MACE-MPA-0 (machine-learned potential) predicts that LaLuAl2O6 [I-42m] (+3% biaxial strain in the (001) plane) has an energy relative to the unstrained cell of 16.63 meV/atom and a mean in-plane stress, positive in tension of 7.913 GPa.

MACE-MPA-0 (machine-learned potential) gives β-FeSO4 (+3% strain along the [001] axis, no transverse cell relaxation) an energy relative to the unstrained cell of 3.141 meV/atom and a uniaxial stress, positive in tension of 2.587 GPa.

PET-OMat-S (machine-learned potential) gives a free-standing 2D crystal of GeSb2SeTe3 (in-plane strain: +0.5%, biaxial) an energy relative to the unstrained cell of 0.202 meV/atom and a mean in-plane stress, positive in tension of 0.306 N/m.

PET-OMAD-S (machine-learned potential) gives Ge2Si3 [R-3m] ((11-20) biaxial strain, ε∥ = +4.5%, ε⊥ = 0) an energy relative to the unstrained cell of 45.87 meV/atom and a mean in-plane stress, positive in tension of 7.025 GPa.

MACE-MPA-0 (machine-learned potential) gives BaPbOS [R3m] (-1% [0001] uniaxial strain) an energy relative to the unstrained cell of 0.344 meV/atom and a uniaxial stress, positive in tension of -0.443 GPa.

DFT (PBEsol) gives ceria (CeO2) [Fm-3m] (+0.5% biaxial strain in the (001) plane) an energy relative to the unstrained cell of 0.631 meV/atom and a mean in-plane stress, positive in tension of 1.968 GPa.

DFT (PBEsol) gives Al2O3 [R-3] (+2% strain along the [0001] axis, no transverse cell relaxation) an energy relative to the unstrained cell of 3.407 meV/atom and a uniaxial stress, positive in tension of 6.498 GPa.

SevenNet-l3i5 (machine-learned potential) predicts that ThTc2Si2 [I4/mmm] (+0.8% biaxial strain in the (001) plane) has an energy relative to the unstrained cell of 1.149 meV/atom and a mean in-plane stress, positive in tension of 1.286 GPa.